Simulation summary

Formula, Symmetry, System, Theory, Remark, Magnetization M [μB/atom], experiment
V8RuSn4Si2, I-42m, -, PBE, -, 0.00, -
FeCo₂Ni, "P4/mmm, tetragonal", -, LDA, -, 1.52, -
EuBi₃, "P4/mmm, tetragonal", -, r2SCAN, -, 0.00, -
Ba2CaOsO6, Fm-3m, at 6 GPa, PBE, -, 0.19, -
RhCo, "R3̄m, rhombohedral", -, PW91, -, 1.09, -
FePtPdNi, "Pmmm, orthorhombic", (010)-plane biaxial strain: -1.5%, PBE, -, 1.16, -
MnBr₂ (manganous bromide), "C2/m, monoclinic", -, rVV10, -, 0.00, -
Co3NiCu, R3m, -, RPBE, -, 1.08, -
K₂VO₃F, "Pnma, orthorhombic", -, r2SCAN, -, 0.00, -
PtNiCu₃, "R3m, rhombohedral", -, PBEsol, -, 0.09, -
YZrFe₄, "F4̄3m, cubic", -, LDA, -, 0.93, -
NaV₂Cr₃O₈, "Cm, monoclinic", -, r2SCAN, -, 0.21, -
spinel cadmium selenochromite, -, "+2% [111] uniaxial strain, lateral dimensions fixed", WC, -, 0.86, "CdCr2Se4 (spinel, Fd-3m): saturation moment per atom = 0.849 μB (single crystal, 4.2 K, flux grown)"
MnFePtPd, P4mm, -, PBE, not the ground state, 1.95, -
Sr₂NiWO₆ (strontium nickel tungstate), "P4/mbm, tetragonal", -, PBEsol, -, 0.09, -
MnPSe₃ (manganese selenophosphate), "C2/m, monoclinic", cell parameters taken from MnPS₃, rev-vdW-DF2, -, 0.81, -